Formula  Space group  Case  Theory  Result  measured
rock-salt ZnO  Fm-3m  +1.6% biaxial strain in the (001) plane, other dimensions held  PBE+D3(BJ)  CBM effective mass 0.16 mₑ  unstrained ZnO (wurtzite, P63mc): electron mass = 0.27 m_e
TiOBr  -  sheet  DFT-LDA  electron work function 5.08 eV  -
AlTaO4  Cmc21  -  TPSS  computed lowest direct bandgap 3.529 eV  -
Tl₂LaLuS₄  C2/m  -  MACE-MPA-0 (machine-learned potential)  volume 27.8 Å^3/atom  -
AlCu  Pm-3m  -  DFT-LDA  theoretical density 6.017 g/cm³; average nearest-neighbor distance 2.532 Å; a-axis lattice constant 2.923 Å; closest interatomic contact involving copper 2.532 Å  AlCu (η, C2/m): density = 5.31 g/cm³
TaMnB2  Amm2  +1.5% biaxial strain in the (010) plane  r2SCAN meta-GGA  N(E) within ~0.2 eV of E_F 0.265 states/eV per atom; average band velocity magnitude at E_F 4.114 10⁵ m/s; degree of spin polarisation around E_F 20.33 %; max. atomic spin moment m_s 2.429 μB  -
InAlAsSb  Pmm2  -  DFT (PBE)  theoretical density 4.737 g/cm³; average nearest-neighbor distance 2.617 Å; a-axis lattice constant 4.349 Å; length of lattice vector b 4.399 Å; length of lattice vector c 6.202 Å; mean In-site bond distance (CN = 4) 2.755 Å  -
WMoSSe3  P3m1  +3% biaxial strain in the (0001) plane  vdW-DF-C09  computed lowest direct bandgap 1.036 eV  -